According to HSE06 on r²SCAN geometries, a Zn atom (bonded to 4 O; 2.75 Å from the defect) at an O vacancy holding one H (charge -1; as H on metal; the missing O was bonded to 1 Ga and 2 Zn; nearest metals Ga at 1.8 Å, Zn at 2.3 Å, Zn at 2.7 Å, In at 3.1 Å and Ga at 3.8 Å) in amorphous InGaZnO4 of low density (4.75 g/cm³) (remark: such values missed their lab check; a learned potential made the glass; metals trap two of the electrons, and in HSE06 such forms are almost never as stable as charge +1) has a ⁶⁷Zn quadrupole coupling C_Q (eQV_zz/h) of 26.7 MHz.
At the LAK on r²SCAN geometries level, a Zn atom (bonded to 4 O at 1.90 to 2.07 Å) in non-crystalline In–Ga–Zn oxide with [In]:[Ga]:[Zn] = 1:3:2 (defect-free, melt-quenched sample 2) (remark: such values missed their lab check; a learned potential made the glass) shows a ⁶⁷Zn quadrupole coupling C_Q (eQV_zz/h) of -22.0 MHz.
At the HSE06 on r²SCAN geometries level, a Zn atom (neighbours O at 1.87, 1.89 and 1.90 Å; nearest metal Zn at 2.70 Å; 2.41 Å from the defect) at an O vacancy (charge +2; the missing O was bonded to 1 In, 1 Ga and 2 Zn; nearest metals Zn at 2.4 Å, In at 2.4 Å, Zn at 2.6 Å, Ga at 2.8 Å and Ga at 3.6 Å) in non-crystalline In–Ga–Zn oxide with [In]:[Ga]:[Zn] = 1:1:2 (remark: such values missed their lab check; a learned potential made the glass; includes a lasting rearrangement of the glass) shows a ⁶⁷Zn quadrupole coupling C_Q (eQV_zz/h) of 53.2 MHz and an EFG asymmetry parameter η of 0.30.
According to HSE06 on r²SCAN geometries, a Zn atom (bonded to 4 O; to 5 O without the defect; 2.23 Å from the defect) at an O vacancy (charge 0; the missing O was bonded to 2 In and 2 Zn; nearest metals Zn at 1.8 Å, In at 1.9 Å, Zn at 2.2 Å, In at 2.5 Å and In at 2.9 Å) in non-crystalline In–Ga–Zn oxide with [In]:[Ga]:[Zn] = 2:1:2 (remark: such values missed their lab check; a learned potential made the glass; it may ionize in a larger cell) has a ⁶⁷Zn quadrupole coupling C_Q (eQV_zz/h) of 20.9 MHz.
At the r2SCAN level, a Zn atom (neighbours O at 1.94, 2.03 and 2.03 Å; H at 1.65 Å; nearest metal In at 3.06 Å; 1.65 Å from the defect) at interstitial H (charge -1; as H on metal; nearest metals Zn at 1.7 Å, Zn at 1.7 Å, In at 3.0 Å, In at 3.2 Å and Ga at 3.3 Å) in non-crystalline In–Ga–Zn oxide with [In]:[Ga]:[Zn] = 3:1:2 (remark: such values missed their lab check; a learned potential made the glass; the structure isn't a minimum in HSE06; usually not the lowest form at this charge; includes a lasting rearrangement of the glass) shows a ⁶⁷Zn quadrupole coupling C_Q (eQV_zz/h) of -10.7 MHz and an EFG asymmetry parameter η of 0.53.
At the LAK on r²SCAN geometries level, a Zn atom (bonded to 4 O; 3.14 Å from the defect) at an O vacancy (charge +2; the missing O was bonded to 2 Ga and 2 Zn; nearest metals Zn at 2.4 Å, Ga at 2.4 Å, Zn at 2.5 Å, Ga at 3.0 Å and Zn at 3.1 Å) in non-crystalline In–Ga–Zn oxide with [In]:[Ga]:[Zn] = 1:3:6 (remark: such values missed their lab check; a learned potential made the glass) shows a ⁶⁷Zn quadrupole coupling C_Q (eQV_zz/h) of -24.1 MHz.
According to HSE06 on r²SCAN geometries, a Zn atom (bonded to 4 O; to 3 O without the defect; 2.71 Å from the defect) at an O vacancy holding one H (charge -1; as H on metal; the missing O was bonded to 1 Ga and 2 Zn; nearest metals Zn at 1.8 Å, Zn at 2.1 Å, Zn at 2.7 Å, Zn at 2.7 Å and Ga at 2.9 Å) in amorphous Ga-Zn-O with Ga:Zn = 1:5 (remark: such values missed their lab check; a learned potential made the glass; metals trap two of the electrons, and in HSE06 such forms are almost never as stable as charge +1) has a ⁶⁷Zn quadrupole coupling C_Q (eQV_zz/h) of 30.0 MHz.
At the HSE06 on r²SCAN geometries level, a Zn atom (bonded to 4 O at 1.91 to 2.00 Å) in amorphous In-Ga-Zn oxide (In:Ga:Zn = 4:2:3) (defect-free, quenched sample 4) (remark: such values missed their lab check; a learned potential made the glass) shows a ⁶⁷Zn quadrupole coupling C_Q (eQV_zz/h) of -18.5 MHz.
At the HSE06 on r²SCAN geometries level, a Zn atom (bonded to 3 O and 1 H; to 4 O without the defect; 1.70 Å from the defect) at an O vacancy holding one H (charge -1; as H on metal; the missing O was bonded to 2 Ga and 2 Zn; nearest metals Zn at 1.9 Å, Ga at 2.1 Å, Ga at 2.1 Å, Zn at 2.2 Å and Zn at 3.2 Å) in amorphous Ga-Zn-O with Ga:Zn = 1:1 (remark: such values missed their lab check; a learned potential made the glass; metals trap two of the electrons, and in HSE06 such forms are almost never as stable as charge +1; the sign means little, as η is near 1) shows a ⁶⁷Zn quadrupole coupling C_Q (eQV_zz/h) of 13.8 MHz.
According to r2SCAN, a Zn atom (with a share of the trapped electrons; neighbours O at 2.00, 2.02 and 2.07 Å; nearest metal Ga at 2.38 Å; 3.23 Å from the defect) at interstitial H (charge -1; as a hydroxyl; nearest metals Ga at 2.3 Å, Zn at 2.4 Å, Ga at 2.7 Å, Ga at 2.8 Å and Zn at 2.9 Å) in amorphous Ga-Zn-O with Ga:Zn = 1:2 (remark: such values missed their lab check; a learned potential made the glass; metals trap two of the electrons, and in HSE06 such forms are almost never as stable as charge +1) has a ⁶⁷Zn quadrupole coupling C_Q (eQV_zz/h) of -24.8 MHz and an EFG asymmetry parameter η of 0.68.
At the LAK on r²SCAN geometries level, a Zn atom (bonded to 4 O; 3.35 Å from the defect) at an O vacancy holding one H (charge +1; as H on metal; the missing O was bonded to 2 In and 1 Zn; nearest metals Zn at 1.8 Å, In at 2.1 Å, Zn at 2.7 Å, In at 2.7 Å and Zn at 2.9 Å) in amorphous In-Zn-O with In:Zn = 1:3 (remark: such values missed their lab check; a learned potential made the glass; includes a lasting rearrangement of the glass) shows a ⁶⁷Zn quadrupole coupling C_Q (eQV_zz/h) of -22.5 MHz.
At the HSE06 on r²SCAN geometries level, a Zn atom (bonded to 4 O; 3.68 Å from the defect) at an O vacancy holding two H (charge +2; as one H on metal and a hydroxyl; the missing O was bonded to 1 In and 3 Zn; nearest metals Zn at 1.9 Å, Zn at 2.2 Å, In at 2.3 Å, Zn at 2.8 Å and Zn at 3.1 Å) in amorphous In-Zn-O with In:Zn = 1:5 (remark: such values missed their lab check; a learned potential made the glass) shows a ⁶⁷Zn quadrupole coupling C_Q (eQV_zz/h) of 18.4 MHz.
According to LAK on r²SCAN geometries, a Zn atom (bonded to 5 O at 2.05 to 2.11 Å) in amorphous Ga-Zn-O with Ga:Zn = 5:1 (defect-free, melt-quenched sample 2) (remark: such values missed their lab check; a learned potential made the glass) has a ⁶⁷Zn quadrupole coupling C_Q (eQV_zz/h) of 12.4 MHz.
At the LAK on r²SCAN geometries level, a Zn atom (bonded to 4 O; to 5 O without the defect; 2.10 Å from the defect) at an O vacancy (charge +2; the missing O was bonded to 1 In, 1 Ga and 1 Zn; nearest metals Ga at 2.1 Å, Zn at 2.1 Å, In at 2.3 Å, In at 3.7 Å and In at 3.8 Å) in non-crystalline In–Ga–Zn oxide with [In]:[Ga]:[Zn] = 2:1:1 (remark: such values missed their lab check; a learned potential made the glass; the sign means little, as η is near 1) shows a ⁶⁷Zn quadrupole coupling C_Q (eQV_zz/h) of -17.4 MHz.
At the LAK on r²SCAN geometries level, a Zn atom (bonded to 4 O; 3.88 Å from the defect) at interstitial H (charge -1; as H on metal; nearest metals Zn at 1.7 Å, Zn at 1.7 Å, In at 2.8 Å, Ga at 3.0 Å and Zn at 3.4 Å) in non-crystalline In–Ga–Zn oxide with [In]:[Ga]:[Zn] = 1:1:4 (remark: such values missed their lab check; a learned potential made the glass; usually not the lowest form at this charge; the sign means little, as η is near 1) shows a ⁶⁷Zn quadrupole coupling C_Q (eQV_zz/h) of 20.2 MHz.
According to HSE06 on r²SCAN geometries, a Zn atom (bonded to 4 O; 2.63 Å from the defect) at interstitial H (charge +1; as a hydroxyl; nearest metals Ga at 2.5 Å, Zn at 2.6 Å, In at 2.7 Å, In at 2.9 Å and In at 3.1 Å) in amorphous In-Ga-Zn oxide (In:Ga:Zn = 3:1:1) (remark: such values missed their lab check; a learned potential made the glass) has a ⁶⁷Zn quadrupole coupling C_Q (eQV_zz/h) of -17.2 MHz.
According to r2SCAN, a Zn atom (bonded to 4 O; 3.50 Å from the defect) at an O vacancy (charge 0; the missing O was bonded to 1 In, 1 Ga and 2 Zn; nearest metals Ga at 1.7 Å, In at 1.8 Å, Zn at 1.9 Å, Zn at 2.8 Å and Zn at 2.9 Å) in non-crystalline In–Ga–Zn oxide with [In]:[Ga]:[Zn] = 5:1:6 (remark: such values missed their lab check; a learned potential made the glass) has a ⁶⁷Zn quadrupole coupling C_Q (eQV_zz/h) of 9.4 MHz and an EFG asymmetry parameter η of 0.21.